Computed values

r2SCAN+rVV10 predicts that the reaction N-SiHCl2* + NH3 → N-SiHCl(NH2)* + HCl (co-reactant's ligand exchange; following N-H* + SiHCl3 → N-SiHCl2* + HCl; the grafted Si is bonded to one NH of the surface) on (0001) surface of β-Si3N4 covered by 6.0 NH2 and 6.0 NH per nm² (surface supercell of 1.50 nm²) has a Si–N distance for the bond formed in the reaction, in the product of 1.70 Å.

r2SCAN+rVV10 predicts that the reaction Si-H* + Hf(NEtMe)4 → Si-NEtMe* + HfH(NEtMe)3 (ligand's swap with surface hydrogen) on Si(100)-(2×1), with one H on each dimer atom (1.18 nm² cell) has a Si–N distance for the bond formed in the reaction, in the product of 1.73 Å.

r2SCAN+rVV10 gives the reaction Si-H* + SiMe3(NMe2) → Si-NMe2* + SiHMe3 (SiMe3(NMe2) = (dimethylamino)trimethylsilane) on α-cristobalite SiO2(101) with 4.9 Si-H per nm² (1.63 nm² cell) a Si-N distance of the bond formed in the reaction, in the product geometry of 1.69 Å.